Within binary-encounter-Bethe (BEB) theory on Hartree-Fock orbitals with an ωB97M-V threshold, gaseous TiCl2(NEt2) (name: dichloro(diethylamido)titanium) (remark: not checked against measurements; Hartree-Fock's electronic state may differ from DFT's) is found to have a total EI cross section (50 eV) of 20.1 Å², a total EI cross section (70 eV) of 21.4 Å², a total EI cross section (100 eV) of 21.0 Å², a total EI cross section (200 eV) of 16.8 Å², a total EI cross section (500 eV) of 9.86 Å² and a total EI cross section (1000 eV) of 5.99 Å².
gaseous WCl(OH) (name: chloro(hydroxo)tungsten) was studied in binary-encounter-Bethe (BEB) theory on Hartree-Fock orbitals with an ωB97M-V threshold (remark: not checked against measurements; Hartree-Fock's electronic state may differ from DFT's; a ground state's spin is unsure), where its total EI cross section (50 eV) equals 9.47 Å², its total EI cross section (70 eV) equals 9.88 Å², its total EI cross section (100 eV) equals 9.56 Å², its total EI cross section (200 eV) equals 7.60 Å², its total EI cross section (500 eV) equals 4.49 Å² and its total EI cross section (1000 eV) equals 2.73 Å².
gaseous Ta(NH2)2 (name: diamidotantalum) was studied in binary-encounter-Bethe (BEB) theory on Hartree-Fock orbitals with an ωB97M-V threshold (remark: not checked against measurements; Hartree-Fock's electronic state may differ from DFT's), where its total EI cross section (50 eV) equals 10.7 Å², its total EI cross section (70 eV) equals 11.0 Å², its total EI cross section (100 eV) equals 10.5 Å², its total EI cross section (200 eV) equals 8.20 Å², its total EI cross section (500 eV) equals 4.78 Å² and its total EI cross section (1000 eV) equals 2.89 Å².
gaseous Nb(O)H (name: hydridooxoniobium) was studied in binary-encounter-Bethe (BEB) theory on Hartree-Fock orbitals with an ωB97M-V threshold (remark: not checked against measurements; Hartree-Fock's electronic state may differ from DFT's), where its total EI cross section (50 eV) equals 6.68 Å², its total EI cross section (70 eV) equals 6.95 Å², its total EI cross section (100 eV) equals 6.75 Å², its total EI cross section (200 eV) equals 5.41 Å², its total EI cross section (500 eV) equals 3.23 Å² and its total EI cross section (1000 eV) equals 1.97 Å².
gaseous GeH2Ph (name: dihydrido(phenyl)germanium) was studied in binary-encounter-Bethe (BEB) theory on Hartree-Fock orbitals with an ωB97M-V threshold (remark: not checked against measurements), where its total EI cross section (50 eV) equals 15.9 Å², its total EI cross section (70 eV) equals 16.6 Å², its total EI cross section (100 eV) equals 15.9 Å², its total EI cross section (200 eV) equals 12.3 Å², its total EI cross section (500 eV) equals 7.09 Å² and its total EI cross section (1000 eV) equals 4.27 Å².
Within binary-encounter-Bethe (BEB) theory on Hartree-Fock orbitals with an ωB97M-V threshold, gaseous Mo(NtBu)2Cl (name: bis(tert-butylimido)chloromolybdenum) (remark: not checked against measurements; Hartree-Fock's electronic state may differ from DFT's) is found to have a total EI cross section (50 eV) of 29.3 Å², a total EI cross section (70 eV) of 31.4 Å², a total EI cross section (100 eV) of 30.8 Å², a total EI cross section (200 eV) of 24.6 Å², a total EI cross section (500 eV) of 14.5 Å² and a total EI cross section (1000 eV) of 8.81 Å².
Within binary-encounter-Bethe (BEB) theory on Hartree-Fock orbitals with an ωB97M-V threshold, gaseous Si(NEt2)(OMe)2 (name: (diethylamido)dimethoxosilicon) (remark: not checked against measurements) is found to have a total EI cross section (50 eV) of 21.9 Å², a total EI cross section (70 eV) of 23.6 Å², a total EI cross section (100 eV) of 23.4 Å², a total EI cross section (200 eV) of 18.9 Å², a total EI cross section (500 eV) of 11.2 Å² and a total EI cross section (1000 eV) of 6.83 Å².
Within binary-encounter-Bethe (BEB) theory on Hartree-Fock orbitals with an ωB97M-V threshold, gaseous SiMe2(SiMe3) (name: dimethyl(trimethylsilyl)silicon) (remark: not checked against measurements) is found to have a total EI cross section (50 eV) of 20.9 Å², a total EI cross section (70 eV) of 21.7 Å², a total EI cross section (100 eV) of 20.7 Å², a total EI cross section (200 eV) of 15.8 Å², a total EI cross section (500 eV) of 9.04 Å² and a total EI cross section (1000 eV) of 5.41 Å².
Within binary-encounter-Bethe (BEB) theory on Hartree-Fock orbitals with an ωB97M-V threshold, gaseous TaEt (name: ethyltantalum) (remark: not checked against measurements; Hartree-Fock's electronic state may differ from DFT's) is found to have a total EI cross section (50 eV) of 11.7 Å², a total EI cross section (70 eV) of 11.8 Å², a total EI cross section (100 eV) of 11.1 Å², a total EI cross section (200 eV) of 8.45 Å², a total EI cross section (500 eV) of 4.84 Å² and a total EI cross section (1000 eV) of 2.90 Å².
Within binary-encounter-Bethe (BEB) theory on Hartree-Fock orbitals with an ωB97M-V threshold, gaseous AlH(NMe2) (name: (dimethylamido)hydridoaluminium) (remark: not checked against measurements) is found to have a total EI cross section (50 eV) of 11.1 Å², a total EI cross section (70 eV) of 11.5 Å², a total EI cross section (100 eV) of 10.9 Å², a total EI cross section (200 eV) of 8.43 Å², a total EI cross section (500 eV) of 4.84 Å² and a total EI cross section (1000 eV) of 2.91 Å².
gaseous MnCp2 (name: bis(cyclopentadienyl)manganese) was studied in binary-encounter-Bethe (BEB) theory on Hartree-Fock orbitals with an ωB97M-V threshold (remark: not checked against measurements; its ionization threshold is unsure; Hartree-Fock's electronic state may differ from DFT's; a ground state's spin is unsure), where its total EI cross section (50 eV) equals 24.0 Å², its total EI cross section (70 eV) equals 25.4 Å², its total EI cross section (100 eV) equals 24.8 Å², its total EI cross section (200 eV) equals 20.0 Å², its total EI cross section (500 eV) equals 11.9 Å² and its total EI cross section (1000 eV) equals 7.29 Å².
Within binary-encounter-Bethe (BEB) theory on Hartree-Fock orbitals with an ωB97M-V threshold, gaseous As(OMe)2 (name: dimethoxoarsenic) (remark: not checked against measurements) is found to have a total EI cross section (50 eV) of 10.8 Å², a total EI cross section (70 eV) of 11.7 Å², a total EI cross section (100 eV) of 11.6 Å², a total EI cross section (200 eV) of 9.42 Å², a total EI cross section (500 eV) of 5.63 Å² and a total EI cross section (1000 eV) of 3.44 Å².
Within binary-encounter-Bethe (BEB) theory on Hartree-Fock orbitals with an ωB97M-V threshold, gaseous Fe(CO)3(CNMe) (name: tricarbonyl(methyl isocyanide)iron) (remark: not checked against measurements; Hartree-Fock's electronic state may differ from DFT's; a ground state's spin is unsure) is found to have a total EI cross section (50 eV) of 14.1 Å², a total EI cross section (70 eV) of 15.9 Å², a total EI cross section (100 eV) of 16.4 Å², a total EI cross section (200 eV) of 14.2 Å², a total EI cross section (500 eV) of 9.03 Å² and a total EI cross section (1000 eV) of 5.67 Å².
gaseous AsS (name: arsenic monosulfide) was studied in binary-encounter-Bethe (BEB) theory on Hartree-Fock orbitals with an ωB97M-V threshold (remark: not checked against measurements), where its total EI cross section (50 eV) equals 7.64 Å², its total EI cross section (70 eV) equals 7.54 Å², its total EI cross section (100 eV) equals 6.91 Å², its total EI cross section (200 eV) equals 5.03 Å², its total EI cross section (500 eV) equals 2.76 Å² and its total EI cross section (1000 eV) equals 1.62 Å².
Within binary-encounter-Bethe (BEB) theory on Hartree-Fock orbitals with an ωB97M-V threshold, gaseous W(C6H6)(CO)3 (name: (benzene)tricarbonyltungsten) (remark: not checked against measurements; Hartree-Fock's electronic state may differ from DFT's) is found to have a total EI cross section (50 eV) of 24.0 Å², a total EI cross section (70 eV) of 25.7 Å², a total EI cross section (100 eV) of 25.4 Å², a total EI cross section (200 eV) of 20.7 Å², a total EI cross section (500 eV) of 12.4 Å² and a total EI cross section (1000 eV) of 7.60 Å².
gaseous Ir(acac)(cod) (name: (acetylacetonato)(1,5-cyclooctadiene)iridium) was studied in binary-encounter-Bethe (BEB) theory on Hartree-Fock orbitals with an ωB97M-V threshold (remark: not checked against measurements; Hartree-Fock's electronic state may differ from DFT's), where its total EI cross section (50 eV) equals 37.2 Å², its total EI cross section (70 eV) equals 39.7 Å², its total EI cross section (100 eV) equals 39.0 Å², its total EI cross section (200 eV) equals 31.4 Å², its total EI cross section (500 eV) equals 18.6 Å² and its total EI cross section (1000 eV) equals 11.3 Å².